Task: estimate the r²SCAN result for As4K3SnTa (space group P21, #4).
Answer: bulk modulus 14 GPa